m-ZrO2, ruthenium interstitial | hybrid DFT (HSE06) (remark: a lower state may be missing; less sure for a partly filled d or f shell; the host's gap may be too narrow; this method missed its lab check) | transition level above valence band (+4/+3) 1.19 eV | transition level below conduction band (+4/+3) 4.08 eV | transition level above valence band (+3/+2) 1.81 eV | transition level below conduction band (+3/+2) 3.45 eV | transition level above valence band (+2/+1) 2.93 eV | transition level below conduction band (+2/+1) 2.34 eV
GeSi3 (space group P-4m2), Cr on Si's site, an ordered alloy, on the 2g site with 2 Si + 2 Ge neighbours at a mean 2.38 Å | r2SCAN with HSE06 band edges (remark: less sure for a partly filled d or f shell; a charge may not be stable; this method missed its lab check) | transition level above valence band (0/-1) 0.90 eV | transition level below conduction band (0/-1) 0.02 eV
C-type Dy2O3, substitutional germanium on the dysprosium site, at the 8a Wyckoff position with 6 O nearest neighbours, average distance 2.28 Å | DD-RSH-CAM (remark: the host's gap may be too wide; this method missed its lab check; 4f levels left out) | transition level above valence band (+1/-1) 4.90 eV | transition level below conduction band (+1/-1) 1.84 eV
B-Nb2O5 (space group C2/c), substitutional carbon on the niobium site | r2SCAN with HSE06 band edges (remark: the host's gap is unsure; the carriers probably lie mostly on the host's atoms; this method missed its lab check) | transition level above valence band (+3/-1) 1.63 eV | transition level below conduction band (+3/-1) 2.43 eV
O_i in amorphous InGaZnO4, peroxide when q = 0, with d(O–Ga) = 1.95, 2.16 Å for one O, d(O–Zn) = 1.99 Å and d(O–Ga) = 2.03 Å for the other | DFT (r2SCAN) (remark: a learned potential made the glass; not checked against measurements, and a related check on crystals missed; one site in one model; includes a lasting rearrangement of the glass) | transition level above valence band (0/-2) 1.12 eV
an adatom of Al on free-standing monolayer 1T-PtSe2 | hybrid DFT (HSE06) (remark: depends on the cell's size; the same atoms are lower as another defect; such values missed their lab check) | transition level above valence band (+1/0) 0.63 eV | transition level below conduction band (+1/0) 1.35 eV | transition level relative to the vacuum level (+1/0) -5.51 eV | transition level above valence band (0/-1) 1.68 eV | transition level below conduction band (0/-1) 0.30 eV | transition level relative to the vacuum level (0/-1) -4.46 eV
monoclinic HfO2 (space group P21/c), substitutional silver on the hafnium site, μ_tot(q = +1) = 0 μB, μ_tot(q = 0) = 1 μB | DFT (r2SCAN) (remark: one charge is never the lowest (negative U); this method missed its lab check) | transition level above valence band (+1/0) 0.46 eV | transition level below conduction band (+1/0) 4.12 eV
alpha-Al2O3 (space group R-3c), Ga on Al's site, in its lowest form at each charge | hybrid DFT (HSE06) (remark: not checked against measurements) | transition level above valence band (+1/0) 0.16 eV | pressure coefficient of the transition level's height above the valence band (+1/0) -10 meV/GPa | pressure coefficient of the transition level's depth below the conduction band (+1/0) 61 meV/GPa
Pd adatom defect on a suspended 1T-SnS2 monolayer | rev-vdW-DF2 (remark: such values missed their lab check) | transition level above valence band (+2/+1) -0.15 eV | transition level below conduction band (+2/+1) 1.63 eV | transition level relative to the vacuum level (+2/+1) -7.09 eV | transition level above valence band (+1/0) 0.37 eV | transition level below conduction band (+1/0) 1.11 eV | transition level relative to the vacuum level (+1/0) -6.57 eV
a vacancy of N in free-standing monolayer h-BN | hybrid DFT (HSE06) (remark: such values missed their lab check) | transition level above valence band (+1/0) 2.63 eV | transition level relative to the vacuum level (+1/0) -3.94 eV | transition level above valence band (0/-1) 4.74 eV | transition level relative to the vacuum level (0/-1) -1.83 eV
4H-SiC (space group P63mc), vacancy–vacancy defect pair (v_C–v_C), C(k) and C(k) sites, total magnetization 0 μ_B (q = 0) and 1 μ_B (q = -1) | hybrid DFT (HSE06) | transition level above valence band (0/-1) 2.38 eV | transition level below conduction band (0/-1) 0.76 eV
ScAl7N8 (space group Cm), arsenic interstitial, ordered alloy | DD-RSH-CAM (remark: a lower state may be missing; the guest may have taken a host atom's site; this method missed its lab check) | transition level above valence band (-1/-3) 5.31 eV | transition level below conduction band (-1/-3) 0.70 eV
β-Si3N4 (space group P63/m), Bi on Si's site, in its lowest form at each charge | hybrid DFT (HSE06) (remark: not checked against measurements) | transition level above valence band (+1/-1) 1.98 eV | pressure coefficient of the transition level's height above the valence band (+1/-1) -8 meV/GPa | pressure coefficient of the transition level's depth below the conduction band (+1/-1) 22 meV/GPa
added Cu atom in a-Zn2SiO4, mean over the most stable site of each cell | DD-PBE0 on r2SCAN geometries (remark: not checked against measurements; a learned potential made the glass; a charge between them is left out, as it didn't stay on the guest) | transition level above valence band (+1/-1) 4.52 eV
wurtzite AlN, substitutional carbon on the nitrogen site | hybrid DFT (HSE06) (remark: the host's gap may be too narrow; not checked against measurements) | transition level above valence band (+1/0) 0.68 eV | transition level below conduction band (+1/0) 4.92 eV | transition level above valence band (0/-1) 1.67 eV | transition level below conduction band (0/-1) 3.93 eV
an adatom of Sb on free-standing monolayer 1T-HfSe2 | r2SCAN+rVV10 with spin–orbit coupling (remark: such values missed their lab check) | transition level above valence band (+2/+1) -0.17 eV | transition level below conduction band (+2/+1) 0.95 eV | transition level relative to the vacuum level (+2/+1) -5.89 eV | transition level above valence band (+1/0) 0.40 eV | transition level below conduction band (+1/0) 0.38 eV | transition level relative to the vacuum level (+1/0) -5.31 eV
hexagonal La2O3 (space group P-3m1), missing lanthanum atom, μ_tot(q = -2) = 1 μB, μ_tot(q = -3) = 0 μB | DFT (r2SCAN) (remark: one charge is never the lowest (negative U); this method missed its lab check) | transition level above valence band (-2/-3) 0.36 eV | transition level below conduction band (-2/-3) 3.87 eV
hexagonal GaN, vacancy–boron defect pair (v_Ga–B_Ga), total spin moment of 3 μB in the 0 charge state and 2 μB in the -1 charge state, with a metastable structure in the -1 charge state | DD-r2SCAN (remark: the spin is unsure) | transition level above valence band (0/-1) 1.74 eV | transition level below conduction band (0/-1) 1.95 eV
Si-I, scandium interstitial, μ_tot(q = +2) = 1 μB, μ_tot(q = +1) = 2 μB | DFT (r2SCAN) (remark: the spin is unsure; this method missed its lab check) | transition level above valence band (+2/+1) 0.26 eV | transition level below conduction band (+2/+1) 0.51 eV [measured: Si (Fd-3m): defect level below the conduction band 0.5 eV (for Sc, double donor, interstitial)]
GaAl7N8 (space group Cm), substitutional boron on the nitrogen site, ordered alloy, Wyckoff 4b, NN: 3 Al + 1 Ga, d_avg = 1.90 Å | G0W0 from r2SCAN + r2SCAN relaxation energies (remark: the host's gap may be too narrow; not converged with the cell's size; not checked against measurements) | transition level above valence band (-1/-2) 4.01 eV
fluorite CaF2, ruthenium interstitial | G0W0 from r2SCAN + r2SCAN relaxation energies (remark: a lower state may be missing; less sure for a partly filled d or f shell; an unsure finite-size correction; a charge may not be stable; the host's gap may be too narrow; not converged with the cell's size; not checked against measurements) | transition level above valence band (-2/-3) 10.68 eV
an adatom of O on free-standing monolayer SnS (puckered) | rev-vdW-DF2 (remark: an unsure charge correction; such values missed their lab check) | transition level above valence band (+2/0) -0.29 eV | transition level below conduction band (+2/0) 1.80 eV | transition level relative to the vacuum level (+2/0) -5.08 eV
diamond-cubic Ge, tantalum on a lattice site, ground-state configuration in each charge state | DD-r2SCAN | transition level above valence band (0/-1) 0.23 eV | pressure coefficient of the transition level's height above the valence band (0/-1) 4 meV/GPa | pressure coefficient of the transition level's depth below the conduction band (0/-1) 45 meV/GPa
Ga substituting for W in free-standing monolayer 2H-WS2 | dielectric-dependent range-separated hybrid r2SCAN (remark: such values missed their lab check) | transition level above valence band (+1/0) 0.40 eV | transition level below conduction band (+1/0) 2.53 eV | transition level relative to the vacuum level (+1/0) -6.03 eV | transition level above valence band (0/-1) 1.64 eV | transition level below conduction band (0/-1) 1.29 eV | transition level relative to the vacuum level (0/-1) -4.79 eV